Relaxed structures from a DFT study of these cases:
- the reaction Hf(OCH3)3* + F* + CH3OH(g) → Hf(OCH3)4* + HF(g) at a top Hf atom (originally bonded to 6 F) on amorphous HfF4
- the reaction Hf(OCH3)4* → Hf vacancy + Hf(OCH3)4(g) at a top Hf atom (originally bonded to 6 F) on amorphous HfF4
- the reaction Hf* + 4 F* → Hf vacancy + HfF4(g) at a top Hf atom (originally bonded to 6 F) on amorphous HfF4
- the reaction Hf* + 4 F* + 4 CH3OH(g) → Hf vacancy + Hf(OCH3)4(g) + 4 HF(g) at a top Hf atom (originally bonded to 6 F) on amorphous HfF4
- the reaction Hf(OCH3)3* + F* + Si(CH3)3(OCH3)(g) → Hf(OCH3)4* + SiF(CH3)3(g) at a top Hf atom (originally bonded to 6 F) on amorphous HfF4
- the reaction Hf* + 4 F* + 4 Si(CH3)3(OCH3)(g) → Hf vacancy + Hf(OCH3)4(g) + 4 SiF(CH3)3(g) at a top Hf atom (originally bonded to 6 F) on amorphous HfF4
- a top Hf atom (originally bonded to 6 F) carrying 3 OCH3 (the surface has 3 F fewer) on amorphous HfF4
- a top Hf atom (originally bonded to 6 F) carrying 4 OCH3 (the surface has 4 F fewer) on amorphous HfF4

They can include metastable forms and reference structures, such as a clean host or a free molecule. Learned potentials proposed many of the starting structures, and made any amorphous part.

A slab (C4F80H12Hf21O4), relaxed in r2SCAN+rVV10 with the first 41 atoms held:
121
Lattice="11.8 0 0 0 11.8 0 0 0 30" pbc="T T F"
F 5.717 9.584 6
F 1.492 7.548 6.907
F 9.397 2.659 7.144
F 1.214 11.111 7.293
F 5.964 4.958 7.647
F 2.848 3.16 7.697
F 9.274 11.02 7.718
F 5.382 11.571 7.737
F 3.58 6.214 7.822
F 3.494 8.928 7.803
Hf 5.394 9.531 7.841
F 5.854 7.575 8.051
F 11.416 1.073 8.326
F 5.754 2.096 8.572
F 0.294 3.442 8.555
F 7.288 9.639 8.612
F 8.407 6.707 8.658
Hf 2.073 7.484 8.687
Hf 10.201 2.698 8.822
F 10.072 4.825 8.817
F 11.653 7.276 8.796
F 3.118 0.094 8.944
F 1.584 5.478 9.087
Hf 5.205 5.897 9.073
Hf 1.021 11.507 9.11
F 1.482 9.423 9.271
Hf 2.189 3.504 9.42
Hf 8.826 10.73 9.517
Hf 5.036 0.693 9.615
F 9.318 0.978 9.594
F 9.474 8.8 9.646
Hf 9.971 6.732 9.745
F 4.931 10.3 9.732
F 11.016 10.793 9.744
F 8.427 3.249 9.844
F 3.878 7.447 9.807
F 1.375 1.622 9.867
F 7.02 11.754 9.894
F 3.743 4.77 10.005
F 3.712 2.307 10.123
F 6.196 4.356 10.172
F 6.264 6.845 10.548
F 1.63 7.307 10.843
F 10.845 2.798 10.875
F 10.884 5.325 11.005
F 1.745 11.214 11.118
F 6.024 1.933 11.178
F 1.278 3.877 11.305
F 8.66 6.603 11.307
F 11.045 7.743 11.304
F 4.171 0.234 11.481
Hf 7.35 3.399 11.536
F 7.424 8.89 11.561
F 8.986 11.037 11.563
F 11.285 0.352 12.024
F 8.418 1.649 12.023
F 9.139 4.083 12.274
F 6.855 5.158 12.392
F 2.391 9.192 12.425
Hf 11.299 4.02 12.534
Hf 7.02 7.263 12.507
Hf 0.835 7.808 12.612
F 4.977 7.148 12.683
F 11.697 9.635 12.718
Hf 2.887 11.136 12.788
F 0.456 5.817 12.916
F 4.664 10.09 12.882
F 2.411 1.379 13.014
Hf 9.703 0.436 13.067
F 4.208 4.435 13.289
F 10.597 2.299 13.388
F 6.809 2.942 13.512
F 2.538 6.844 13.456
F 1.165 3.421 13.726
F 4.639 1.468 13.81
F 8.524 6.917 13.819
F 10.897 7.679 13.833
F 9.474 10.35 13.865
F 6.702 8.772 13.971
F 1.308 11.082 14.019
F 6.572 11.51 13.96
Hf 3.114 2.886 14.289
O 10.533 4.716 14.43
F 6.151 6.191 14.532
Hf 4.18 6.261 14.508
F 8.401 1.182 14.596
F 1.133 8.574 14.616
F 10.902 0.143 14.754
F 4.225 8.375 14.845
Hf 11.36 9.895 14.836
F 3.609 11.005 14.797
Hf 5.425 10.051 14.892
Hf 6.402 1.621 15.022
F 2.829 4.732 15.177
H 9.537 3.175 15.445
Hf 10.003 6.57 15.423
F 4.925 3.066 15.462
C 10.441 3.772 15.533
H 11.321 3.131 15.552
F 2.477 1.996 15.807
O 10.007 8.71 15.86
F 5.58 0.095 16.081
F 4.237 6.383 16.399
H 10.413 4.314 16.482
O 11.567 6.479 16.492
F 6.136 9.388 16.521
F 0.273 10.343 16.529
F 7.173 2.348 16.582
O 8.578 6.143 16.582
H 6.895 5.074 17.062
H 1.658 5.961 17.102
C 9.469 9.162 17.118
H 9.44 10.254 17.14
H 6.748 6.833 17.223
H 1.259 7.688 17.224
H 8.456 8.779 17.228
C 0.865 6.673 17.341
C 7.42 5.983 17.361
H 10.103 8.813 17.935
H 7.692 5.902 18.417
H 0.567 6.53 18.383

A slab (C4F80H12Hf21O4), relaxed in r2SCAN+rVV10 with the first 41 atoms held:
121
Lattice="11.8 0 0 0 11.8 0 0 0 30" pbc="T T F"
F 5.717 9.584 6
F 1.492 7.548 6.907
F 9.397 2.659 7.144
F 1.214 11.111 7.293
F 5.964 4.958 7.647
F 2.848 3.16 7.697
F 9.274 11.02 7.718
F 5.382 11.571 7.737
F 3.58 6.214 7.822
F 3.494 8.928 7.803
Hf 5.394 9.531 7.841
F 5.854 7.575 8.051
F 11.416 1.073 8.326
F 5.754 2.096 8.572
F 0.294 3.442 8.555
F 7.288 9.639 8.612
F 8.407 6.707 8.658
Hf 2.073 7.484 8.687
Hf 10.201 2.698 8.822
F 10.072 4.825 8.817
F 11.653 7.276 8.796
F 3.118 0.094 8.944
F 1.584 5.478 9.087
Hf 5.205 5.897 9.073
Hf 1.021 11.507 9.11
F 1.482 9.423 9.271
Hf 2.189 3.504 9.42
Hf 8.826 10.73 9.517
Hf 5.036 0.693 9.615
F 9.318 0.978 9.594
F 9.474 8.8 9.646
Hf 9.971 6.732 9.745
F 4.931 10.3 9.732
F 11.016 10.793 9.744
F 8.427 3.249 9.844
F 3.878 7.447 9.807
F 1.375 1.622 9.867
F 7.02 11.754 9.894
F 3.743 4.77 10.005
F 3.712 2.307 10.123
F 6.196 4.356 10.172
F 6.264 6.845 10.547
F 1.63 7.307 10.841
F 10.845 2.798 10.876
F 10.884 5.324 11.005
F 1.745 11.215 11.119
F 6.023 1.933 11.177
F 1.277 3.879 11.306
F 8.66 6.601 11.306
F 11.044 7.742 11.306
F 4.17 0.235 11.481
Hf 7.35 3.398 11.536
F 7.425 8.89 11.56
F 8.985 11.038 11.563
F 11.284 0.352 12.025
F 8.418 1.649 12.023
F 9.139 4.083 12.274
F 6.856 5.157 12.393
F 2.395 9.192 12.421
Hf 11.298 4.02 12.535
Hf 7.02 7.262 12.506
Hf 0.836 7.809 12.61
F 4.978 7.148 12.682
F 11.704 9.637 12.713
Hf 2.888 11.136 12.788
F 0.448 5.822 12.921
F 4.666 10.091 12.882
F 2.41 1.379 13.016
Hf 9.703 0.435 13.068
F 4.21 4.434 13.29
F 10.597 2.298 13.389
F 2.54 6.84 13.449
F 6.808 2.942 13.511
F 1.164 3.422 13.725
F 4.639 1.468 13.81
F 8.526 6.918 13.817
F 10.894 7.696 13.838
F 9.477 10.346 13.86
F 6.702 8.772 13.969
F 1.309 11.081 14.019
F 6.572 11.511 13.96
Hf 3.114 2.886 14.29
O 10.529 4.717 14.429
F 6.15 6.191 14.532
Hf 4.18 6.261 14.507
F 8.401 1.181 14.597
F 1.139 8.571 14.612
F 10.901 0.139 14.755
F 4.226 8.375 14.843
Hf 11.362 9.891 14.833
F 3.611 11.004 14.798
Hf 5.427 10.05 14.891
Hf 6.402 1.622 15.023
F 2.83 4.732 15.177
H 9.533 3.172 15.44
Hf 10.003 6.574 15.422
F 4.924 3.066 15.463
C 10.435 3.773 15.533
H 11.317 3.133 15.556
F 2.475 1.998 15.808
O 10.008 8.713 15.868
F 5.581 0.097 16.082
F 4.234 6.385 16.398
H 10.4 4.314 16.481
O 11.57 6.479 16.487
F 6.142 9.388 16.519
F 0.282 10.338 16.524
F 7.174 2.354 16.579
O 8.579 6.152 16.583
H 6.907 5.08 17.096
H 1.642 5.934 17.13
C 9.494 9.154 17.14
H 6.737 6.842 17.188
H 1.284 7.672 17.198
H 9.469 10.245 17.173
C 0.865 6.672 17.34
H 8.482 8.773 17.264
C 7.418 6.007 17.362
H 10.141 8.795 17.942
H 7.687 5.972 18.422
H 0.552 6.567 18.383

A slab (C4F80H12Hf21O4), relaxed in r2SCAN+rVV10 with the first 41 atoms held:
121
Lattice="11.8 0 0 0 11.8 0 0 0 30" pbc="T T F"
F 5.717 9.584 6
F 1.492 7.548 6.907
F 9.397 2.659 7.144
F 1.214 11.111 7.293
F 5.964 4.958 7.647
F 2.848 3.16 7.697
F 9.274 11.02 7.718
F 5.382 11.571 7.737
F 3.58 6.214 7.822
F 3.494 8.928 7.803
Hf 5.394 9.531 7.841
F 5.854 7.575 8.051
F 11.416 1.073 8.326
F 5.754 2.096 8.572
F 0.294 3.442 8.555
F 7.288 9.639 8.612
F 8.407 6.707 8.658
Hf 2.073 7.484 8.687
Hf 10.201 2.698 8.822
F 10.072 4.825 8.817
F 11.653 7.276 8.796
F 3.118 0.094 8.944
F 1.584 5.478 9.087
Hf 5.205 5.897 9.073
Hf 1.021 11.507 9.11
F 1.482 9.423 9.271
Hf 2.189 3.504 9.42
Hf 8.826 10.73 9.517
Hf 5.036 0.693 9.615
F 9.318 0.978 9.594
F 9.474 8.8 9.646
Hf 9.971 6.732 9.745
F 4.931 10.3 9.732
F 11.016 10.793 9.744
F 8.427 3.249 9.844
F 3.878 7.447 9.807
F 1.375 1.622 9.867
F 7.02 11.754 9.894
F 3.743 4.77 10.005
F 3.712 2.307 10.123
F 6.196 4.356 10.172
F 6.263 6.845 10.548
F 1.63 7.307 10.842
F 10.845 2.799 10.876
F 10.884 5.324 11.006
F 1.746 11.214 11.119
F 6.024 1.933 11.178
F 1.277 3.881 11.306
F 8.66 6.602 11.306
F 11.044 7.743 11.307
F 4.172 0.234 11.481
Hf 7.35 3.398 11.535
F 7.425 8.889 11.561
F 8.985 11.038 11.562
F 11.285 0.353 12.023
F 8.419 1.649 12.023
F 9.138 4.083 12.275
F 6.855 5.157 12.393
F 2.396 9.191 12.422
Hf 11.298 4.022 12.536
Hf 7.019 7.262 12.506
Hf 0.837 7.811 12.61
F 4.978 7.146 12.684
F 11.705 9.639 12.713
Hf 2.888 11.136 12.788
F 0.446 5.825 12.923
F 4.668 10.092 12.883
F 2.41 1.381 13.01
Hf 9.704 0.435 13.065
F 4.208 4.432 13.288
F 10.598 2.298 13.389
F 6.806 2.94 13.511
F 2.539 6.839 13.451
F 1.164 3.424 13.725
F 4.638 1.46 13.811
F 8.527 6.913 13.817
F 10.892 7.7 13.839
F 9.477 10.344 13.856
F 6.702 8.768 13.971
F 1.309 11.085 14.016
F 6.576 11.507 13.962
Hf 3.114 2.884 14.287
O 10.528 4.719 14.43
F 6.15 6.187 14.534
Hf 4.18 6.259 14.508
F 8.402 1.183 14.595
F 1.139 8.573 14.61
F 10.9 0.137 14.755
F 4.225 8.372 14.844
Hf 11.358 9.889 14.832
F 3.608 10.998 14.799
Hf 5.426 10.048 14.892
Hf 6.402 1.617 15.02
F 2.83 4.729 15.176
H 9.538 3.169 15.437
Hf 10 6.578 15.422
F 4.924 3.062 15.459
C 10.436 3.775 15.533
H 11.321 3.141 15.558
F 2.472 1.997 15.805
O 10.001 8.717 15.869
F 5.578 0.093 16.081
F 4.233 6.383 16.399
H 10.394 4.316 16.481
O 11.566 6.482 16.486
F 6.137 9.384 16.521
F 0.281 10.336 16.522
F 7.17 2.344 16.582
O 8.576 6.145 16.58
H 6.9 5.064 17.051
H 1.464 7.488 17.054
H 1.547 5.718 17.162
H 8.463 8.821 17.248
C 9.5 9.14 17.152
H 9.55 10.228 17.231
C 0.898 6.585 17.304
H 6.753 6.819 17.253
C 7.426 5.967 17.366
H 10.109 8.704 17.945
H 7.709 5.862 18.417
H 0.601 6.638 18.355

A slab (C4F80H12Hf21O4), relaxed in r2SCAN+rVV10 with the first 41 atoms held:
121
Lattice="11.8 0 0 0 11.8 0 0 0 30" pbc="T T F"
F 5.717 9.584 6
F 1.492 7.548 6.907
F 9.397 2.659 7.144
F 1.214 11.111 7.293
F 5.964 4.958 7.647
F 2.848 3.16 7.697
F 9.274 11.02 7.718
F 5.382 11.571 7.737
F 3.58 6.214 7.822
F 3.494 8.928 7.803
Hf 5.394 9.531 7.841
F 5.854 7.575 8.051
F 11.416 1.073 8.326
F 5.754 2.096 8.572
F 0.294 3.442 8.555
F 7.288 9.639 8.612
F 8.407 6.707 8.658
Hf 2.073 7.484 8.687
Hf 10.201 2.698 8.822
F 10.072 4.825 8.817
F 11.653 7.276 8.796
F 3.118 0.094 8.944
F 1.584 5.478 9.087
Hf 5.205 5.897 9.073
Hf 1.021 11.507 9.11
F 1.482 9.423 9.271
Hf 2.189 3.504 9.42
Hf 8.826 10.73 9.517
Hf 5.036 0.693 9.615
F 9.318 0.978 9.594
F 9.474 8.8 9.646
Hf 9.971 6.732 9.745
F 4.931 10.3 9.732
F 11.016 10.793 9.744
F 8.427 3.249 9.844
F 3.878 7.447 9.807
F 1.375 1.622 9.867
F 7.02 11.754 9.894
F 3.743 4.77 10.005
F 3.712 2.307 10.123
F 6.196 4.356 10.172
F 6.264 6.845 10.548
F 1.63 7.306 10.842
F 10.845 2.799 10.876
F 10.884 5.325 11.006
F 1.745 11.214 11.118
F 6.023 1.933 11.177
F 1.277 3.879 11.306
F 8.661 6.602 11.306
F 11.045 7.743 11.305
F 4.171 0.234 11.481
Hf 7.35 3.398 11.536
F 7.425 8.89 11.561
F 8.985 11.038 11.563
F 11.284 0.353 12.024
F 8.418 1.649 12.023
F 9.139 4.083 12.274
F 6.855 5.157 12.393
F 2.394 9.192 12.422
Hf 11.298 4.021 12.535
Hf 7.02 7.262 12.507
Hf 0.836 7.81 12.61
F 4.977 7.148 12.682
F 11.702 9.638 12.714
Hf 2.888 11.136 12.788
F 0.449 5.821 12.92
F 4.666 10.091 12.882
F 2.411 1.38 13.013
Hf 9.703 0.435 13.066
F 4.209 4.434 13.289
F 10.596 2.298 13.388
F 6.808 2.941 13.512
F 2.539 6.841 13.452
F 1.164 3.422 13.725
F 4.639 1.465 13.811
F 8.526 6.916 13.817
F 10.895 7.693 13.836
F 9.476 10.348 13.86
F 6.702 8.771 13.97
F 1.309 11.084 14.018
F 6.573 11.509 13.96
Hf 3.114 2.886 14.288
O 10.53 4.717 14.43
F 6.151 6.191 14.532
Hf 4.18 6.261 14.508
F 8.401 1.182 14.596
F 1.137 8.574 14.612
F 10.901 0.139 14.754
F 4.225 8.374 14.844
Hf 11.36 9.893 14.833
F 3.609 11.002 14.798
Hf 5.426 10.05 14.892
Hf 6.402 1.621 15.022
F 2.829 4.732 15.177
H 9.528 3.18 15.448
Hf 10.003 6.575 15.422
F 4.925 3.066 15.461
H 11.312 3.124 15.548
C 10.437 3.772 15.533
F 2.476 1.997 15.807
O 10.004 8.713 15.864
F 5.58 0.095 16.081
F 4.236 6.383 16.398
H 10.416 4.312 16.483
O 11.57 6.481 16.487
F 6.138 9.386 16.52
F 0.277 10.338 16.525
F 7.172 2.349 16.581
O 8.58 6.145 16.582
H 6.897 5.075 17.06
H 1.625 5.875 17.127
C 9.483 9.164 17.129
H 6.754 6.834 17.236
H 1.335 7.627 17.167
H 9.45 10.256 17.15
C 0.878 6.646 17.33
H 8.472 8.778 17.252
C 7.424 5.982 17.365
H 10.128 8.818 17.938
H 7.701 5.891 18.418
H 0.57 6.571 18.377
